Task: estimate the r2SCAN+rVV10//rev-vdW-DF2 result for the dissociation of adsorbed Mo(NH)(CO) into adsorbed MoN(CO) and H on Mo/N-terminated β-Mo2N(001) (remark: the same calculation in rev-vdW-DF2 missed its lab check).
Answer: forward activation barrier from the adsorbed reactant 1.37 eV

Task: estimate the ωB97M-V//ωB97X-D3(BJ) result for the dissociation of LaCl⁺ in vacuum into a neutral lanthanum atom and a singly charged chlorine cation (remark: not checked against measurements; includes a large, rough spin-orbit shift; an atom's spin-orbit lowering may be too small).
Answer: fragmentation energy at 0 K 12.48 eV

Task: estimate the B2GP-PLYP-D3(BJ)//ωB97X-D3(BJ) result for the gas-phase dissociative electron attachment e⁻ + SiCl(OSiH3) → Si(OSiH3)⁻ + Cl (remark: not checked against measurements).
Answer: thermodynamic energy threshold E_thr at 0 K 3.91 eV

Q: What does PBEsol ΔSCF on r2SCAN+rVV10 geometries give for the pristine (001) facet of m-WO3 (remark: its lab check passed, but had no case like this)?
A: The binding energy Eb of the 1s level of interior oxygen approximately 8 Å deep (with respect to the vacuum level, aligned to one measured peak) is 536.98 eV.

Task: estimate the rev-vdW-DF2 result for interstitial S inside the layer in free-standing monolayer WS2 (2H) under 2% biaxial compression (remark: the same atoms are lower as another defect; not checked against measurements).
Answer: binding energy of the free neutral atom to the sheet (positive if bound) -4.46 eV

Task: estimate the rev-vdW-DF2//r2SCAN+rVV10 result for the reaction OH* + HCOOH → O2CH* + H2O on a-Al2O3 with a surface OH coverage of 7.2 per nm² (1.11 nm² cell) (remark: not checked against measurements; one patch of a glass that a learned potential made; other bonds change too; the slab has a lower form).
Answer: reaction energy from the separated reactants to the separated products -0.03 eV and by-product desorption energy 1.08 eV

Task: estimate the scalar-relativistic MP2 result for an isolated neutral O–Ar atom pair (lowest electronic state found, head-on collision, by centre-of-mass energy) (remark: not checked against measurements).
Answer: distance of closest approach at 1 eV 2.032 Å, distance of closest approach at 3 eV 1.406 Å, distance of closest approach at 10 eV 1.152 Å, distance of closest approach at 30 eV 0.956 Å, distance of closest approach at 100 eV 0.748 Å and distance of closest approach at 300 eV 0.554 Å

Q: What does hybrid DFT (HSE06) give for N_O+F near the a-SiO2/a-InGaZnO4 interface (model 2) (1.5 Å into the amorphous InGaZnO4 from interface 1) (remark: one site in one model; includes a wider rearrangement of the stack; not checked against measurements)?
A: The Eb(F) at constant q = +2 (vs. free F atom, Eb > 0 means bound) is 3.79 eV, the Eb(F) at constant q = +1 (vs. free F atom, Eb > 0 means bound) is 3.01 eV, the Eb(F) at constant q = 0 (vs. free F atom, Eb > 0 means bound) is 3.79 eV, the binding energy with respect to atomic F (positive = exothermic binding) at EF = EV + Eg/2 of amorphous InGaZnO4 is 3.46 eV and the fluorine binding energy (positive when bound, relative to the free atom) for EF at the bottom of the conduction band of amorphous InGaZnO4 is 3.79 eV.

Task: estimate the DFT (r2SCAN) result for a Ga atom (bonded to 4 O; 3.71 Å from the defect) at an O vacancy holding two H (charge +2; as one H on metal and a hydroxyl; the missing O was bonded to 2 Ga and 2 Zn; nearest metals Ga at 1.8 Å, Zn at 2.6 Å, Zn at 2.9 Å, Ga at 3.0 Å and Zn at 3.1 Å) in amorphous Ga-Zn-O with Ga:Zn = 1:1 (remark: such values missed their lab check; a learned potential made the glass; the sign means little, as η is near 1).
Answer: ⁷¹Ga C_Q 11.7 MHz and asymmetry parameter of the nuclear quadrupole interaction 0.94

Task: estimate the HSE06 on r2SCAN+rVV10 geometries result for O-deficient, In-doped monoclinic Hf0.5Zr0.5O2 (P21/c), 18.8% of cation sites holding In and 4.69% of O sites empty for charge neutrality (stress-free, one quasi-random Hf13Zr13In6O61 cell) (remark: not checked against measurements; the polar phase is strongly distorted; a more distorted form of the stress-free polar phase is lower).
Answer: shift of the highest occupied level from its position in the polar Pca2_1 phase, using anion alignment -0.10 eV and ΔE_CBM vs polar Pca21 phase (anion alignment) 0.21 eV

Q: What does RPBE//rev-vdW-DF2 give for the loss of one F atom from adsorbed BF3 to the Ir(111) surface, leaving BF2* and F* (remark: not checked against measurements)?
A: The reaction energy for separately adsorbed reactants and products is 1.04 eV.

Q: What does transition-state theory on optB88-vdW//r2SCAN+rVV10 give for bis(ethylcyclopentadienyl)ruthenium adsorbed on a full inhibitor layer of trimethoxy(propyl)silane (bound by Si(nPr)(OMe)3 + H* → SiC5H13O2* + CH4O; 1.6 per nm²) on a-Ta2O5 with a surface OH coverage of 4.7 per nm² (1.27 nm² cell) (remark: not checked against measurements; one patch of a glass that a learned potential made; the slab has a lower form; with estimated vibrations)?
A: The Arrhenius Ea for molecular desorption at 250 °C is 1.11 eV, the log10 of the first-order rate constant for molecular desorption in s⁻¹ at 150 °C is 5.0, the log10 of the first-order rate constant for molecular desorption in s⁻¹ at 250 °C is 7.6 and the log10 of the first-order rate constant for molecular desorption in s⁻¹ at 350 °C is 9.3.

Task: estimate the LAK on r2SCAN geometries result for an O atom (bonded to 1 In and 3 Zn; 2.64 Å from the defect) at interstitial H (charge -1; as H on metal; nearest metals Zn at 1.7 Å, Zn at 1.7 Å, Zn at 2.6 Å, In at 3.0 Å and Zn at 3.1 Å) in amorphous In-Zn-O with In:Zn = 1:3 (remark: such values missed their lab check; a learned potential made the glass; usually not the lowest form at this charge; includes a lasting rearrangement of the glass).
Answer: ¹⁷O quadrupole coupling C_Q (eQV_zz/h) 3.15 MHz

Q: What does r2SCAN+rVV10 give for germanium-doped tetragonal-phase Hf0.5Zr0.5O2 (P42/nmc), doping level 6.25% of cation sites (clamped to the polar phase's (001) plane at +2% biaxial strain, in its own lowest orientation, one quasi-random Hf15Zr15Ge2O64 cell) (remark: the tetragonal cell is distorted, and is tetragonal only on average)?
A: The average volume per cation is 34.45 Å³ and the mean biaxial stress (tension positive) is 4.7 GPa.

Task: estimate the r2SCAN+rVV10 result for the reaction Y-O + H2O → Y-OH + H-O of one molecule with one Y-O bond in glassy Y2Si2O7 (at one 2.31 Å bond picked as typical, with the attacked Y bonded to 7 O, and the leaving O to 1 Si and 2 Y at angles of 87° and 127° to the bond, with the molecule beside it, before it reacts) (remark: a learned potential made the glass; other bonds change too).
Answer: distance between the attacked Y and the leaving O 2.28 Å, Y···O separation of the attacked centre and the guest molecule's O 3.49 Å, interatomic distance between the reacting molecule's O and the migrating H 1.04 Å and internuclear distance r from the migrating H to the leaving-group O 2.75 Å

Q: What does DFT (r2SCAN) give for a Ga atom (bonded to 4 O; 2.26 Å from the defect) at interstitial H (charge -1; as a hydroxyl; nearest metals Ga at 2.3 Å, Ga at 2.3 Å, Zn at 2.4 Å, Zn at 2.5 Å and In at 3.2 Å) in a-InGaZnO4 obtained at a quenching rate of 270 K ps⁻¹ (remark: such values missed their lab check; a learned potential made the glass; metals trap two of the electrons, and in HSE06 such forms are almost never as stable as charge +1; includes a lasting rearrangement of the glass; the sign means little, as η is near 1)?
A: The ⁷¹Ga C_Q is -17.3 MHz and the asymmetry parameter of the nuclear quadrupole interaction is 0.97.

Task: estimate the a collision-limit estimate on PBE0-D3(BJ) result for the gas-phase reaction Ga(CH2tBu)Cl2 → GaCl2 + CH2tBu (remark: not checked against measurements).
Answer: log10 of the upper-bound first-order rate constant (s⁻¹) in the high-pressure limit at 200 °C -12.6, log10 of the upper-bound first-order rate constant (s⁻¹) in the high-pressure limit at 300 °C -6.8 and log10 of the upper-bound first-order rate constant (s⁻¹) in the high-pressure limit at 400 °C -2.8

Q: What does DFT (r2SCAN) give for O at the grain boundary of a Σ5 (001) twist bicrystal of fcc Rh (substituting for Rh, 2.77 solute atoms per nm²) (remark: the solute changed the boundary's structure)?
A: The shortest oxygen-rhodium distance is 1.98 Å, the Bader-analysis charge state of the oxygen solute (negative = electrons gained) is -0.86 e and the GB expansion along the plane normal, referenced to the clean GB is -0.06 Å.

Q: What does LDA + Landauer transport give for the Co-doped (11-23)[1-100] symmetric tilt grain boundary in hcp Ru (substituting for Ru, 3.63 solute atoms per nm²) (remark: the same calculation in r2SCAN missed its lab check on pure metals' clean boundaries; the solute changed the boundary's structure; what a magnetic solute adds depends strongly on the functional; the functionals differ on the solute's moment; may not be converged)?
A: The impurity-induced excess boundary resistance (resistance × area) is -0.020 fΩ m², the ASR (area-specific resistance) is 0.624 fΩ m², the mean electron reflection probability is 52.0 % and the Landauer G/A is 0.8338 ×10¹⁵ S/m².

Q: What does r2SCAN-D4//PBE0-D3(BJ) give for the gas-phase reaction BMeF2 → BMeF + F (remark: not checked against measurements)?
A: The BDE at 298 K is 702.2 kJ mol⁻¹.

Task: estimate the r2SCAN on r2SCAN+rVV10 geometries result for a substrate-free ZrO2 film 8 cation layers thick, cut parallel to the (011) plane of the monoclinic P21/c crystal (with 1 × (O replaced by NH) on each face per 38 Å² cell) (remark: not checked against measurements; sensitive to the arrangement of H).
Answer: absolute difference in E_vac between the top and bottom surfaces 0.00 eV

Task: estimate the RPBE + harmonic transition-state theory result for interstitial hydrogen (H(i)) diffusion in cubic Fe (space group No. 229) (ferromagnetic, no tunneling, under 1 bar of H2, as if the solution stayed dilute and no compound formed) (remark: this method missed its lab check on activation energies; rough, as the barrier is comparable to kT).
Answer: log₁₀ of the permeability Φ (atoms m⁻¹ s⁻¹) at 100 °C 13.9, log₁₀ of the permeability Φ (atoms m⁻¹ s⁻¹) at 400 °C 16.3 and log₁₀ of the permeability Φ (atoms m⁻¹ s⁻¹) at 800 °C 17.4

Q: What does binary-encounter-Bethe (BEB) theory on Hartree-Fock orbitals with an ωB97M-V threshold give for gaseous AsCl2(SMe) (name: dichloro(methanethiolato)arsine) (remark: not checked against measurements)?
A: The maximum total ionisation cross section by electron impact is 15.9 Å² and the incident electron energy at maximum ionization cross section is 67 eV.

Task: estimate the DFT (LDA) result for polar orthorhombic (Pca21) HfO2 with In on 6.25% of the cation sites and Nb on 6.25% of the cation sites (stress-free, one quasi-random Hf28In2Nb2O64 cell, uniform polarization reversal with the polar and spacer layers swapping roles) (remark: not checked against measurements).
Answer: energy barrier to polarisation reversal, ΔEb 117.4 meV per formula unit, energy of the switched state referenced to the as-built state, dopants staying on the same sites 1.1 meV per formula unit and c-axis spontaneous polarization, half the polarization change on switching 56.9 μC cm⁻²

Q: What does ωB97M-V//PBE0-D3(BJ) give for gaseous Cu(hfac)2(thf) (hfac: hexafluoroacetylacetonato, thf: tetrahydrofuran)?
A: The ground-state 2S+1 is 2.

Q: What does harmonic transition-state theory on optB88-vdW//rev-vdW-DF2 give for the loss of one H atom from adsorbed CHNC(CH3)NC to the Ni(111) surface, leaving CNC(CH3)NC* and H* (remark: the same calculation in rev-vdW-DF2 missed its lab check on barriers)?
A: The log10 of the rate constant of the forward reaction in s⁻¹ at 200 °C is 12.5, the log10 of the rate constant of the forward reaction in s⁻¹ at 300 °C is 12.8, the log10 of the rate constant of the forward reaction in s⁻¹ at 400 °C is 12.9 and the 300 °C reverse rate constant per site at unit coverages, log10(k/s⁻¹) is 5.2.

Q: What does transition-state theory on optB88-vdW//r2SCAN+rVV10 give for bis(ethylcyclopentadienyl)ruthenium adsorbed on a full inhibitor layer of acetic acid (bound by AcOH → C2H3O2* + ½ H2; 6.8 per nm²), less one molecule per cell, on pristine Co(0001) (1.47 nm² cell) (remark: not checked against measurements; with estimated vibrations)?
A: The log10 of the first-order rate constant for molecular desorption in s⁻¹ at 150 °C is 6.4, the log10 of the first-order rate constant for molecular desorption in s⁻¹ at 250 °C is 8.7 and the log10 of the first-order rate constant for molecular desorption in s⁻¹ at 350 °C is 10.2.

Q: What does LAK on r2SCAN geometries give for an O atom (bonded to 2 Ga and 1 Zn at 1.87 to 2.01 Å) in amorphous In-Ga-Zn oxide (In:Ga:Zn = 1:3:2) (defect-free, quenched sample 2) (remark: such values missed their lab check; a learned potential made the glass)?
A: The ¹⁷O quadrupole coupling C_Q (eQV_zz/h) is 5.36 MHz.

Task: estimate the harmonic transition-state theory on r2SCAN+rVV10//rev-vdW-DF2 result for surface decomposition of Ta(C2H5)Br4* to Ta(C2H4)Br4* + H* on the Al termination of Al3Ta(110) (remark: the same calculation in rev-vdW-DF2 missed its lab check on barriers; the barrier may be too low, as DFT didn't follow the whole path).
Answer: log10 of the rate constant of the forward reaction in s⁻¹ at 200 °C 5.3, log10 of the rate constant of the forward reaction in s⁻¹ at 300 °C 6.6, log10 of the rate constant of the forward reaction in s⁻¹ at 400 °C 7.5 and 300 °C reverse rate constant per site at unit coverages, log10(k/s⁻¹) 10.1

Task: estimate the r2SCAN-D4//ωB97X-D3(BJ) result for CHF3 → CF3 + H (gas phase) (remark: not checked against measurements).
Answer: BDE(0 K) 4.26 eV

Task: estimate the rev-vdW-DF2 result for pseudomorphic Nb on bare TiC(100) (remark: the same calculation in r2SCAN+rVV10 missed its lab check on wetting).
Answer: formation energy per atom of monolayer 1 relative to the unstrained bulk metal (negative = wetting) 0.51 eV, formation energy per atom of monolayer 2 relative to the unstrained bulk metal 0.27 eV, formation energy per atom of monolayer 3 relative to the unstrained bulk metal 0.14 eV and change in surface energy on adding the first monolayer, relative to the bulk metal 0.88 J/m2

Task: estimate the r2SCAN ΔSCF on r2SCAN+rVV10 geometries result for a surface N atom (bonded to 2 H and Al, and to Al of the adsorbate; donating 2 H bonds to N; level with the adsorbate-free surface's top heavy atom) beside the adsorbed product of the step N-H* + AlEt3 → N-AlEt2* + C2H6 on AlN(10-10), with one NH2 on each top Al and one H on each top N (coverage 1.08 per nm²) (remark: its lab check passed, but had no case like this; the product may have lower forms).
Answer: N 1s XPS binding energy referred to the vacuum level of the surface before adsorption and calibrated to a single measured peak 402.59 eV, N 1s binding energy shift relative to the substrate peak 1.73 eV, initial-state term of ΔEB(N 1s) relative to the substrate line 0.73 eV and screening component of the substrate-referenced nitrogen 1s binding-energy shift 1.00 eV